CaCo12O19 [P63/mmc] | r2SCAN+U | Co–O nearest-neighbor distance: 1.84 Å | Ca–O nearest-neighbor distance: 2.54 Å
BaAgC2O6 [C2/c] | r²SCAN | ratio of bulk to shear moduli (K/G): 2.69 | speed of longitudinal sound waves: 4.28 km/s | transverse sound velocity: 2.13 km/s | average sound velocity: 2.39 km/s | Debye temperature TD: 304 K | κ_min: 0.86 W m⁻¹ K⁻¹
PtCrTi2N [P4/mmm] | r²SCAN | mean atoms-in-molecules (AIM) charge on Ti: 1.58 e | mean atoms-in-molecules (AIM) charge on Cr: 0.95 e | mean atoms-in-molecules (AIM) charge on Pt: -2.25 e | mean atoms-in-molecules (AIM) charge on N: -1.86 e
cubic monostrontium ruthenate | r²SCAN | Sr-4d N(EF) per eV per Sr atom: 0.022 | Ru-4d N(EF) per eV per Ru atom: 0.79 | O-2p N(EF) per eV per O atom: 0.10
K2NpSe3 [C2/m] | r2SCAN+rVV10 | electron effective mass me* at 5° from a: 22 mₑ | electron mass parallel to the b-axis: 27 mₑ
RhSi64 [P-43m] | r²SCAN | mean atoms-in-molecules (AIM) charge on Rh: -0.53 e | mean atoms-in-molecules (AIM) charge on Si: 0.01 e
TiCuIn [P63/mmc] | r²SCAN | ΔEf: -0.15 eV atom⁻¹
Zn2PtPdLa [Imm2] | r²SCAN | Pd–Zn nearest-neighbor distance: 2.51 Å | Pt–Zn nearest-neighbor distance: 2.53 Å | shortest Zn–Zn distance: 2.59 Å | La–Pt nearest-neighbor distance: 3.03 Å
MgBa4Ge2N6 [Fddd] | HSE06 | computed smallest valence-to-conduction band separation at the same k-point: 2.89 eV | bandgap calculated with spin–orbit coupling (SOC): 2.83 eV
ordered CaSe0.2S0.8 [C2/m] | r2SCAN with spin–orbit coupling | valence-band ΔSO: 0.18 eV | hole-band spin splitting: 0.00 meV | k-linear spin-splitting coefficient of the valence band: 0.00 eV Å | CB spin splitting: 0.00 meV | SOC-induced spin-splitting parameter α (conduction band): 0.00 eV Å
GaNbHf2 [P4/mmm] | r²SCAN | volume-specific absorption cross-section σ_abs/V of a small sphere in H₂O (400–700 nm): 12 μm²/μm³ | volume-specific absorption cross-section σ_abs/V of a small sphere in H₂O (700–1350 nm): 5.9 μm²/μm³
SeOF2 [P21] | r2SCAN+rVV10 | me* (DOS): 7.4 mₑ | effective density of states at the conduction band edge at 300 K: 5e+20 cm^-3 | E_CB2 − E_CB1: 0.00 eV | effective mass of a hole (m*h): 6.4 mₑ | valence-band density-of-states effective mass: 7.8 mₑ | effective density of states at the valence band edge at 300 K: 5.5e+20 cm^-3
GaPtRuHf [I-4m2] | r²SCAN | Ru quadrupolar coupling constant CQ (absolute value): 45.1 MHz | highest nuclear quadrupole resonance frequency of ruthenium: 13.5 MHz | Ga-site Vzz: 1.01 ×10²¹ V/m² | EFG asymmetry parameter η at the Ga site: 0.00 | Ga quadrupolar coupling constant CQ (absolute value): 4.16 MHz | highest nuclear quadrupole resonance frequency of gallium: 2.08 MHz
Yb2DyPrS6 [P2_1/m] | HSE06 (remark: 4f levels left out) | computed smallest valence-to-conduction band separation at the same k-point: 1.53 eV
Ba3Al3As5 [R-3c] | r2SCAN+rVV10 shifted to the HSE06 gap | n(E ⊥ c) at 589 nm: 3.44 | refractive index n in the crystallographic c direction at λ = 589 nm: 3.43
NiPd3Se8 [C2/m] | r2SCAN+rVV10 | ρ × λ (worst axis): 19.5 ×10⁻¹⁶ Ω m²
EuNaPS4 [P2_1/m] | r²SCAN | atomic volume: 24.2 Å^3/atom
Sc3Au4Si4 [Immm] | r²SCAN | Sc-3d N(EF) per eV per Sc atom: 0.46 | Au-5d N(EF) per eV per Au atom: 0.064 | Si-3p N(EF) per eV per Si atom: 0.13
TaTiSi2Sb2 [P4mm] | r²SCAN | average Bader volume of Ti: 10.5 Å³ | average Bader volume of Ta: 15.2 Å³ | average Bader volume of Si: 17.0 Å³ | average Bader volume of Sb: 24.2 Å³
Ga2Rh2Sr [P4/nmm] | r²SCAN | Sr-site Vzz: -0.72 ×10²¹ V/m² | EFG asymmetry parameter η at the Sr site: 0.00 | Sr quadrupolar coupling constant CQ (absolute value): 5.29 MHz | highest nuclear quadrupole resonance frequency of strontium: 0.882 MHz
Cs2Ca3S4O16 [P2_1/c] | r²SCAN | occupation n_5p per Cs atom: 6.0 | centroid of the occupied Cs 5p PDOS (E_VBM = 0): -5.86 eV | occupation n_3p per S atom: 1.2 | centroid of the occupied S 3p PDOS (E_VBM = 0): -5.98 eV | occupation n_2p per O atom: 5.0 | centroid of the occupied O 2p PDOS (E_VBM = 0): -2.66 eV
Al2GaPt9 [P4/mmm] | r²SCAN | atomic volume: 14.8 Å^3/atom
sulphur [Cc] | r2SCAN+rVV10 | energy offset between the first and second valence bands: 0.00 eV
InMgF5 [C2/c] | r²SCAN | effective mass of electrons at an angle of 3° to the crystallographic c axis: 0.54 mₑ | electron mass parallel to the b-axis: 0.61 mₑ | effective electron mass at 3° to the a* axis: 0.63 mₑ